| formula | method | remark | result |
|---|---|---|---|
| P42/mnm MnO2(100) on P21/c Pb2O3(10-1) | r²SCAN+rVV10 with HSE06 band edges | - | valence offset (film less substrate) -0.43 eV; conduction offset (film less substrate) -0.64 eV |
| AlInP2(100) [zincblende (110)] on a magnesium antimonide (0001) substrate | r²SCAN+rVV10 with HSE06 band edges | - | valence offset (film less substrate) -0.76 eV; conduction offset (film less substrate) 0.91 eV |
| zinc telluride (110) on an indium phosphide (110) substrate | r²SCAN+rVV10 with dielectric-dependent hybrid r²SCAN band edges | - | valence offset (film less substrate) 0.21 eV |
| RbTmO2(0001) on a barium nickelate (10-10) substrate | r²SCAN+rVV10 with HSE06 band edges | 4f levels left out | valence offset (film less substrate) 1.88 eV; conduction offset (film less substrate) 3.80 eV |
| magnesium germanium arsenide (100) on a magnesium germanium phosphide (100) substrate, fit 3 | r²SCAN+rVV10 with dielectric-dependent hybrid r²SCAN band edges | not checked against measurements | valence offset (film less substrate) 0.50 eV; conduction offset (film less substrate) -0.08 eV |
| I-42d CdSnAs2(110) on F-43m BeS(110) | r²SCAN+rVV10 with HSE06 band edges | - | valence offset (film less substrate) 1.61 eV; conduction offset (film less substrate) -2.27 eV |
| bismuth scandate (010) on a calcium zirconate (001) substrate | r²SCAN+rVV10 with HSE06 band edges | - | valence offset (film less substrate) 0.32 eV; conduction offset (film less substrate) -1.73 eV |
| Pnma Sb2S3(101) on R-3m Sr2NI(10-11) | r²SCAN+rVV10 with HSE06 band edges | - | valence offset (film less substrate) -0.43 eV; conduction offset (film less substrate) -1.45 eV |
| indium phosphide (100) on a BaZrN2(001) substrate | r²SCAN+rVV10 with HSE06 band edges | - | valence offset (film less substrate) 0.29 eV; conduction offset (film less substrate) -0.31 eV |
| Pnnm CaCl2(010) on I-42d CuGaS2(110) | r²SCAN+rVV10 with HSE06 band edges | - | valence offset (film less substrate) -2.96 eV; conduction offset (film less substrate) 1.90 eV |
| cadmium diarsenide (100) on a ZnPdF6(01-12) substrate | r²SCAN+rVV10 with HSE06 band edges | - | valence offset (film less substrate) 2.91 eV; conduction offset (film less substrate) -0.08 eV |
| CaIn2P2(10-10) on a gold(I) bromide (001) substrate | r²SCAN+rVV10 with HSE06 band edges | - | valence offset (film less substrate) 1.88 eV; conduction offset (film less substrate) 0.52 eV |
| R-3c TeO3(01-12) on P3221 SiO2(10-10) | r²SCAN+rVV10 with HSE06 band edges | - | valence offset (film less substrate) 0.12 eV; conduction offset (film less substrate) -4.60 eV |
| CaGa2As2(10-14) on a Te4O9(0001) substrate | r²SCAN+rVV10 with HSE06 band edges | - | valence offset (film less substrate) 3.27 eV; conduction offset (film less substrate) 0.06 eV |
| yttrium scandate (100) on a digallium pentatelluride (101) substrate | r²SCAN+rVV10 with HSE06 band edges | - | valence offset (film less substrate) -2.50 eV; conduction offset (film less substrate) 2.31 eV |
| silver aluminum telluride (110) on a bismuth oxysulfide (021) substrate | r²SCAN+rVV10 with HSE06 band edges | - | valence offset (film less substrate) 0.98 eV |